DFT results

Task: estimate the scalar-relativistic r2SCAN result for an isolated pair of neutral Ge and Rh atoms (lowest electronic state found).
Answer: energy gap between the two lowest electronic configurations found at 1.1 Å 0.14 eV, energy gap between the two lowest electronic configurations found at 1.2 Å 0.62 eV, energy gap between the two lowest electronic configurations found at 1.3 Å 0.88 eV, energy gap between the two lowest electronic configurations found at 1.8 Å 0.96 eV and energy gap between the two lowest electronic configurations found at 2 Å 0.53 eV

Q: What does r2SCAN+rVV10 give for wurtzite GaN with Ca on 8.33% of the cation sites and Hf on 8.33% of the cation sites ((0001) film at 0% biaxial strain, one quasi-random Ga40Ca4Hf4N48 cell)?
A: The density is 6.231 g/cm^3, the effective IR-active phonon frequency for E ⊥ c is 525 cm-1 and the effective IR-active phonon frequency for E ∥ c is 475 cm-1.

Task: estimate the CCSD(T)//ωB97X-D3(BJ) result for dissociative electron attachment to gas-phase Ta(OH)2 forming OH⁻ and Ta(OH) (remark: not checked against measurements; a ground state's spin is unsure; spin-contaminated).
Answer: Eth (thermochemical, 0 K) 4.04 eV

Task: estimate the DFT-r2SCAN result for the recoil ejection of As from the surface of pristine GaAs(110) (As recoil perpendicular to and away from the surface, outermost site, 3 As–Ga surface bonds, cell area 1.35 nm², 0 K).
Answer: mean length of its As-Ga bonds to the surface (before the kick) 2.44 Å, Bader charge on the kicked As atom before the kick -0.60 e and average Bader charge on the bonded Ga neighbours prior to recoil 0.66 e

Q: What does optB88-vdW//rev-vdW-DF2 give for SiH2Cl2 adsorbed on Si-terminated CoSi2(111) (remark: the same calculation in rev-vdW-DF2 missed its lab check on binding energies)?
A: The G_ads (harmonic), 10 Pa, 200 °C is 0.72 eV, the G_ads (harmonic), 10 Pa, 300 °C is 0.95 eV and the G_ads (harmonic), 10 Pa, 400 °C is 1.17 eV.

Task: estimate the r2SCAN+rVV10 result for SiH4 adsorbed on bare Ge(111), with adatoms and rest atoms (2×2) (not dissociated, surface concentration 0.60E14 cm-2).
Answer: deformation energy of the surface 0.00 eV, ΔE_def of the adsorbate 0.00 eV, adsorbate-surface interaction energy E_int at the adsorbed geometry -0.26 eV, non-local van der Waals contribution to the adsorption energy -0.15 eV, zero-point vibrational energy difference upon adsorption 0.02 eV and highest adsorbate harmonic frequency 2231 cm-1

Task: estimate the rev-vdW-DF2//r2SCAN+rVV10 result for a full inhibitor layer of (tert-butyl)(dimethylamino)dimethylsilane (bound by SiMe2(tBu)(NMe2) + H* → SiC6H15* + C2H7N) on amorphous Al2O3 with 7.2 OH per nm² (1.11 nm² cell, 1.8 molecules per nm²) (remark: r2SCAN+rVV10 missed its lab check on layers' densities and losses; one patch of a glass that a learned potential made; the slab has a lower form; this layer may not form).
Answer: average reaction energy per molecule -1.14 eV and ΔE for re-adding the most weakly bound molecule to the layer -1.10 eV

Q: What does LAK on r2SCAN geometries give for an In atom (bonded to 5 O; to 6 O without the defect; 2.51 Å from the defect) at an O vacancy (charge 0; the missing O was bonded to 3 In and 1 Zn; nearest metals Zn at 1.8 Å, In at 2.0 Å, In at 2.5 Å, In at 2.7 Å and Zn at 2.8 Å) in amorphous indium-zinc oxide (1:1 In:Zn) (remark: such values missed their lab check, which had only other elements; a learned potential made the glass; the sign means little, as η is near 1)?
A: The ¹¹⁵In NQCC (C_Q) is -158 MHz.

Task: estimate the transition-state theory on ωB97M(2)//PBE0-D3(BJ) result for the gas-phase reaction BCl2(OiPr) → BHCl2 + Me2CO (remark: not checked against measurements).
Answer: log10 k∞ (s⁻¹) at 200 °C -10.2, log10 k∞ (s⁻¹) at 300 °C -6.1 and log10 k∞ (s⁻¹) at 400 °C -3.2

Task: estimate the DFT-r2SCAN result for an In atom (bonded to 5 O; 2.09 Å from the defect) at an O vacancy (charge +2; the missing O was bonded to 3 In and 1 Zn; nearest metals In at 2.1 Å, In at 2.2 Å, Zn at 2.4 Å, In at 2.8 Å and Zn at 3.5 Å) in amorphous indium gallium zinc oxide with an atomic ratio of In:Ga:Zn = 1:1:2 (remark: not checked against measurements; a learned potential made the glass; includes a lasting rearrangement of the glass; without the cell's charged background, about 0.2 eV higher per unit of positive charge; with the core hole its sign may differ).
Answer: initial-state In 1s core-level shift (CLS) from the mean In binding energy in the defect-free film 0.41 eV and initial-state contribution to the In 1s binding energy shift, referenced to the same atom with no defect present 0.20 eV

Task: estimate the PBEsol ΔSCF on r2SCAN+rVV10 geometries result for a surface Ir atom (bonded to 9 Ir, and to 2 C of the adsorbate; level with the adsorbate-free surface's top heavy atom; one of 2 alike) beside intact adsorbed benzotriazole on clean Ir(111) (θ = 0.98 nm⁻²) (remark: its lab check passed, but had no case like this).
Answer: binding energy Eb of the iridium 4f7/2 level with respect to the Fermi energy after calibration to one experimental line 60.51 eV and Ir 4f7/2 binding energy shift relative to the substrate peak -0.30 eV

Task: estimate the transition-state theory on r2SCAN+rVV10 result for the etch step (*O)2SiF2 + CF4(g) → (*O)SiF3 + *OCF3 (CF4 breaking the Si-O back bond) on hydroxylated (0001) surface of α-quartz SiO2 with 9.7 geminal Si-OH groups per nm² (computational cell spanning 1.44 nm² in the surface plane) (remark: this method missed its lab check on barriers; a lower path may exist).
Answer: log10 of the reaction rate per free site in s⁻¹ from the gas phase at 1 Torr and 25 °C -67.1, log10 of the reaction rate per free site in s⁻¹ from the gas phase at 1 Torr and 250 °C -37.9, log10 of the reaction rate per free site in s⁻¹ from the gas phase at 1 Torr and 600 °C -22.2, log₁₀ of the surface reaction rate constant k (s⁻¹) from the adsorbed state at 25 °C -60.2 and log₁₀ of the surface reaction rate constant k (s⁻¹) from the adsorbed state at 250 °C -29.9

Task: estimate the DFT-r2SCAN result for Li-Al co-doped wurtzite ZnO with 25% Li and 25% Al on the cation sites (unstressed single-domain crystal, disorder represented by a single Zn24Li12Al12O48 quasirandom cell) (remark: the same calculation in r2SCAN+rVV10 missed its lab check).
Answer: piezoelectric tensor component d33 11.8 pm/V, piezoelectric tensor component d31 -5.5 pm/V, piezoelectric tensor component d15 -10.7 pm/V and clamped-film piezoelectric coefficient d33,f along c 7.11 pm/V

Q: What does DFT-r2SCAN give for a vacancy of Be next to a vacancy of O in wurtzite BeO in P63mc (charge 0) (remark: such values missed their lab check, which had only other elements)?
A: The Be 1s core-electron binding energy shift ΔCEBE referenced to defect-free bulk (initial-state model, mean of 2 atoms at a distance of 2.4 Å from the defect centre) is 0.65 eV, the Be 1s EB(defective) − EB(pristine) in the initial-state picture for an atom 2.5 Å from the defect centre is 0.56 eV, the Be 1s EB(defective) − EB(pristine) in the initial-state picture for an atom 2.6 Å from the defect centre is -0.32 eV, the Be 1s core-electron binding energy shift ΔCEBE referenced to defect-free bulk (initial-state model, mean of 4 atoms at a distance of 2.8 Å from the defect centre) is -0.57 eV, the Be 1s core-electron binding energy shift ΔCEBE referenced to defect-free bulk (initial-state model, mean of 2 atoms at a distance of 3.1 Å from the defect centre) is -0.64 eV and the Be 1s core-electron binding energy shift ΔCEBE referenced to defect-free bulk (initial-state model, mean of 2 atoms at a distance of 3.3 Å from the defect centre) is -0.71 eV.

Q: What does optB88-vdW//r2SCAN+rVV10 give for the reaction HfCl4 → HfCl3* + Cl* at a full inhibitor layer of ethanol (bound by EtOH → C2H5O* + ½ H2; 5.9 per nm²), less one molecule per cell, on bare Mo(110) (1.54 nm² cell) (remark: not checked against measurements; the inhibitors move aside, over an unknown barrier; the reference layer relaxed to a lower form)?
A: The reaction energy with the products still adsorbed, referenced to the separated reactants is -0.43 eV.

Q: What does ωB97M-V//ωB97X-D3(BJ) give for the fragmentation of gaseous LaOF⁺ to LaF⁺ and a neutral O atom (remark: not checked against measurements)?
A: The dissociation energy D_0 is 4.33 eV.

Q: What does LAK on r2SCAN geometries give for an O atom (neighbours Zn at 1.90 Å (which has 4 O), Zn at 1.91 Å (4 O), In at 2.00 Å (4 O); 3.73 Å from the defect) at an O vacancy (charge +2; the missing O was bonded to 1 Ga and 2 Zn; nearest metals Ga at 1.8 Å, Zn at 2.6 Å, Zn at 3.0 Å, Zn at 3.3 Å and Zn at 3.5 Å) in amorphous indium gallium zinc oxide with an atomic ratio of In:Ga:Zn = 1:3:6 (remark: such values missed their lab check; a learned potential made the glass; includes a lasting rearrangement of the glass)?
A: The C_Q(¹⁷O) is 5.03 MHz and the η (EFG) is 0.46.

Task: estimate the LAK on r2SCAN geometries result for a Ga atom (bonded to 4 O; 2.94 Å from the defect) at interstitial H (charge +1; as a hydroxyl; nearest metals Zn at 2.3 Å, Zn at 2.4 Å, In at 2.6 Å, Zn at 2.7 Å and Ga at 2.9 Å) in amorphous InGaZnO4 of low density (4.75 g/cm³) (remark: such values missed their lab check; a learned potential made the glass).
Answer: ⁷¹Ga quadrupolar coupling constant C_Q -18.4 MHz

Task: estimate the r2SCAN+rVV10//rev-vdW-DF2 result for the elementary step CH2CHCH* → CHCHCH* + H* on the Si-terminated (011) surface of IrSi (axes b < a < c) (remark: the same calculation in rev-vdW-DF2 missed its lab check).
Answer: activation energy from the adsorbed reactant 0.60 eV

Task: estimate the RPBE//rev-vdW-DF2 result for NH3 adsorption on Si-terminated MnP-type RhSi(011), axes ordered b < a < c (remark: the same calculation in rev-vdW-DF2 missed its lab check on binding energies).
Answer: G_ads (harmonic), 10 Pa, 200 °C 0.42 eV, G_ads (harmonic), 10 Pa, 300 °C 0.64 eV and G_ads (harmonic), 10 Pa, 400 °C 0.86 eV

Task: estimate the r2SCAN+rVV10 result for Hf(NMe2)4 adsorbed on 4H-SiC(0001), with one OH on each top Si atom (not dissociated, surface concentration 1.02E14 cm-2) (remark: an idealized termination; at best metastable, as a reacted form is lower in r2SCAN+rVV10).
Answer: shortest Hf_ads–O_surf bond distance 2.88 angstrom, closest H···N hydrogen-bonding contact, surface O-H as donor 1.66 angstrom, largest Δr(Hf–N) upon adsorption 0.071 angstrom and largest Δr(C–N) upon adsorption 0.015 angstrom

Q: What does transition-state theory on rev-vdW-DF2//r2SCAN+rVV10 give for Hf(NO3)4 adsorbed on a full inhibitor layer of (dimethylamino)trimethylsilane (bound by SiMe3(NMe2) → SiC5H14N* + ½ H2; 1.9 per nm²), less one molecule per cell, on clean Ru(0001) (cell footprint 1.57 nm²) (remark: not checked against measurements; with estimated vibrations)?
A: The Arrhenius E_des for intact molecular desorption at 250 °C is 2.11 eV, the log10[k_des,mol (s⁻¹)] at 150 °C is -6.4, the log10[k_des,mol (s⁻¹)] at 250 °C is -1.6 and the log10[k_des,mol (s⁻¹)] at 350 °C is 1.7.

Task: estimate the ωB97M-V/SMD//B3LYP-D4 with 12 explicit outer waters result for the aqueous equilibrium [WO(C4H4O6)(OH)2(H2O)] ⇌ [WO2(C4H4O6)(OH)]⁻ + H2O + H⁺ (ligand, in any protonation state: L-tartrate) (remark: this method missed its lab check; the method's mean absolute error on like measurements is 1.6 log units).
Answer: pK_a at 25 °C -0.4 and standard reaction Gibbs energy at 25 °C -2.3 kJ/mol

Q: What does RPBE//rev-vdW-DF2 give for the SiClF3 adsorbate on the Ni/Si-terminated NiSi(111) facet (remark: the same calculation in rev-vdW-DF2 missed its lab check)?
A: The adsorption energy ΔE_ads (exothermic negative) is 0.14 eV and the formation energy with HF(g), SiH4(g), HCl(g) and H2(g) as reference species is -4.02 eV.